Task: estimate the r2SCAN result for a nearest-neighbor F_C–V_Si pair in 4H-SiC (hexagonal (h) Si site and quasicubic (k) C site, spin moment 1 μB (q = -2) and 0 μB (q = -3), metastable at q = -3) (remark: such values missed their lab check).
Answer: E_rel (q = -2, from the q = -3 geometry) 0.32 eV, Huang-Rhys parameter for charge state -2, from the relaxed geometry of charge state -3 5.0, 1D effective phonon energy ħΩ, charge -2, -2/-3 CCD 54 meV, E_rel (q = -3, from the q = -2 geometry) 0.38 eV, Huang-Rhys parameter for charge state -3, from the relaxed geometry of charge state -2 5.7 and 1D effective phonon energy ħΩ, charge -3, -2/-3 CCD 59 meV

Q: What does DD-r2SCAN give for the Te_O defect in baddeleyite-type HfO2 (oxygen site having 3 hafnium neighbours, mean distance 2.08 Å, excess of spin-up over spin-down worth 0 μB at charge 0 and 1 μB at charge -1) (remark: such values missed their lab check)?
A: The E_rel (q = 0, from the q = -1 geometry) is 1.04 eV, the Huang-Rhys parameter for charge state 0, from the relaxed geometry of charge state -1 is 30, the 1D effective phonon energy ħΩ, charge 0, 0/-1 CCD is 28 meV and the 1D effective phonon energy ħΩ, charge -1, 0/-1 CCD is 26 meV.

Q: What does r2SCAN give for the Sb_Si defect in beta-Si3N4 in P63/m (net magnetization 0 μB (q = +1), 1 μB (q = 0)) (remark: one charge is never the lowest (negative U); such values missed their lab check)?
A: The E_rel (q = +1, from the q = 0 geometry) is 1.24 eV, the Huang-Rhys parameter for charge state +1, from the relaxed geometry of charge state 0 is 28, the 1D effective phonon energy ħΩ, charge +1, +1/0 CCD is 40 meV, the E_rel (q = 0, from the q = +1 geometry) is 1.14 eV, the Huang-Rhys parameter for charge state 0, from the relaxed geometry of charge state +1 is 25 and the 1D effective phonon energy ħΩ, charge 0, +1/0 CCD is 39 meV.

Task: estimate the DD-r2SCAN result for the Se_O defect in InGaZnO4 in P2/m (ordered cation arrangement, O site bonded to 2 Ga and 2 Zn at 2.03 Å on average, net magnetization 0 μB (q = +2), 1 μB (q = +1)) (remark: one charge is never the lowest (negative U); from an extrapolated curve; such values missed their lab check).
Answer: E_rel (q = +1, from the q = +2 geometry) 2.83 eV

Q: What does DD-r2SCAN give for the Ir_Al defect in α-Al2O3 in R-3c (net magnetization 2 μB (q = -2), 1 μB (q = -3)) (remark: one charge is never the lowest (negative U); the spin is unsure; from an extrapolated curve; such values missed their lab check)?
A: The E_rel (q = -3, from the q = -2 geometry) is 3.12 eV.

Q: What does r2SCAN give for the V_N defect in α-GaN (net magnetization 1 μB (q = +2), 0 μB (q = +1)) (remark: one charge is never the lowest (negative U); one charge would lose its carrier to a band; from an extrapolated curve; such values missed their lab check)?
A: The E_rel (q = +2, from the q = +1 geometry) is 0.68 eV and the Huang-Rhys parameter for charge state +2, from the relaxed geometry of charge state +1 is 28.

Task: estimate the HSE06 result for the C_O defect in α-quartz SiO2 (net magnetization 1 μB (q = +1), 2 μB (q = 0), metastable geometry for q = 0) (remark: one charge is never the lowest (negative U); from an extrapolated curve; such values missed their lab check).
Answer: E_rel (q = 0, from the q = +1 geometry) 2.83 eV

Task: estimate the r2SCAN result for a nearest-neighbor Au_Si–In_Si pair in diamond cubic Si in Fd-3m (net magnetization 1 μB (q = +1), 2 μB (q = 0)) (remark: the spin is unsure; depends on the cell's size; such values missed their lab check).
Answer: E_rel (q = +1, from the q = 0 geometry) 0.02 eV, Huang-Rhys parameter for charge state +1, from the relaxed geometry of charge state 0 1.5, 1D effective phonon energy ħΩ, charge +1, +1/0 CCD 15 meV, E_rel (q = 0, from the q = +1 geometry) 0.03 eV, Huang-Rhys parameter for charge state 0, from the relaxed geometry of charge state +1 1.8 and 1D effective phonon energy ħΩ, charge 0, +1/0 CCD 17 meV